Crystal & Symmetry & System & Method & Calculated electronic band gap [eV] \\
\hline
Sc4AsSe4 & I4/m, #87 & (110) face, 18.0 Å film & DFT-HSE06 & 0.0 \\
SrZn2GeSi & I4mm, #107 & (100) face, 6.5 Å film & DFT-r2SCAN & 0.0 \\
Hg5S2Se2Te & I-4m2 & (100) surface, 4.3 Å film & DFT-HSE06 & 1.6 \\
B19 WIr & Pmma, #51 & (110) face, 5.9 Å film & DFT-HSE06 & 0.0 \\
Ba2AgB2S6 & C2/m, #12 & - & DFT-HSE06 & 0.0 \\
HfZrN2O & I4mm & - & TPSSh & 2.5 \\
ScWO4 & Cmmm, #65 & - & TM & 0.0 \\
Au13Cu2 & P-1, #2 & - & SG4 & 0.0 \\
AgAsO3 & C2/m, #12 & (110) face, 12.2 Å film & DFT-r2SCAN & 1.1 \\
Mg3YCu3 & P63/m, #176 & (0001) face, 6.5 Å film & DFT-HSE06 & 0.0 \\
wurtsalt ZnZrN2 & - & (11-20) face, 4.9 Å film & DFT-HSE06 & 2.7 \\
Hf2CoGe2 & P4/mbm, #127 & (100) face, 6.2 Å film & HSEsol & 0.0 \\